Calculated properties

crystal & space group & functional & result \\
\hline
triclinic Cl3 Re6 Se8 Tl1 & P-1 & r2SCAN shifted to the HSE06 gap & refractive index n at 14° from [010] (λ = 589 nm) 3.38; principal refractive index at 589 nm (19° from a) 3.49; n(589 nm) nearly ⊥ ab 3.59 \\
orthorhombic Ge1 N1 V3 & Cmcm & DFT (r2SCAN) & average volume per atom 11.7 Å^3/atom \\
triclinic Co1 O16 P4 V3 & P1 & r2SCAN+U & average volume per atom 11.4 Å^3/atom \\
ScHf4Zr3N8 & R-3m & DFT (r2SCAN) & average Bader volume per Sc atom 9.0 Å³; average Bader volume per Hf atom 10.9 Å³; average Bader volume per Zr atom 11.7 Å³; average Bader volume per N atom 12.5 Å³ \\
C15H15NO8 & P-1 & r2SCAN+rVV10 & computed Eg (direct) 2.33 eV \\
triclinic Ir2 Ni3 Zn1 & P-1 & hybrid DFT (HSE06) & computed VBM–CBM gap 0.00 eV \\
tetragonal In2 Y1 Zn2 & I4/mmm & DFT (r2SCAN) & volume-normalised absorption cross-section of a small spherical particle in water over 400–700 nm 10 μm²/μm³; volume-normalised absorption cross-section of a small spherical particle in water over 700–1350 nm 4.3 μm²/μm³ \\
monoclinic Hf2 S6 Zr1 & C2/m & r2SCAN+rVV10 & slope of Eg versus pressure -188 meV/GPa; computed derivative of the band gap with respect to ln V 5.15 eV; computed volume deformation potential of the minimum direct band gap 4.73 eV; bulk modulus (K) 27.4 GPa \\
monoclinic Ca2 In1 O6 Sb1 & C2/m & DFT (r2SCAN) & DOS effective mass md* of the conduction band 0.39 m_e; CB effective density of states at 300 K 6.1e+18 per cm³; energy distance from the lowest conduction band to the next 3.23 eV; hole mass 2.1 m_e; density of states effective mass of holes 2.9 m_e; effective valence band density of states (300 K) 1.2e+20 per cm³ \\
triclinic Ag1 Au2 F8 & P-1 & r2SCAN+rVV10 & average net Bader charge per Ag atom 1.31 e; average net Bader charge per Au atom 1.59 e; average net Bader charge per F atom -0.56 e \\
triclinic C4H14N2O10Te2V2 & P-1 & r2SCAN with spin–orbit coupling & VB spin splitting 0.00 meV; valence-band spin-splitting coefficient α 0.00 eV Å; CB spin splitting 0.00 meV; conduction-band spin-splitting coefficient α 0.00 eV Å \\
Ni5InSi & P4/mmm & DFT (r2SCAN) & average Bader volume per Ni atom 12.4 Å³; average Bader volume per In atom 14.4 Å³; average Bader volume per Si atom 10.5 Å³ \\
orthorhombic Mg2 Pt5 Si1 & Pbam & DFT (r2SCAN) & volume-normalised absorption cross-section of a small spherical particle in water over 400–700 nm 14 μm²/μm³; volume-normalised absorption cross-section of a small spherical particle in water over 700–1350 nm 2.6 μm²/μm³ \\
cubic In1 Mg1 Ni1 Pd1 & F-43m & DFT (r2SCAN) & indium 5p occupation number per atom 2.8; band center ε_5p − EF of occupied In states -3.31 eV \\
MgRuTaO6 & P42nm & DFT (r2SCAN) & cohesive energy with SOC 5.90 eV atom⁻¹ \\
rhombohedral Co8 Ga1 Hf3 & R3m & DFT (r2SCAN) & net magnetization 0.68 T; spin polarization at the Fermi level -57 % \\